Within transition-state theory on optB88-vdW//r²SCAN+rVV10 (no better than guessing on published processes), the initial uptake of tetrakis(dimethylamido)zirconium after the inhibitor bis(dimethylamino)dimethylsilane (100 Pa; a layer with a one-molecule gap in each cell wherever it stays) on bare TiN(100) versus hydroxylated monoclinic ZrO2(-111), with 4.5 bridging OH per nm² (precursor at 10 Pa) (remark: r2SCAN+rVV10 missed its lab check on sticking probabilities; first steps on ideal surfaces, not a film's selectivity; this approach missed its lab check on selectivity; uptake on TiN(100) may be too high) is found to have a log10 of the uptake rate ratio, TiN(100) versus ZrO2, 150 °C of 0.0 and a log10 of the uptake rate ratio, TiN(100) versus ZrO2, 250 °C of 0.0.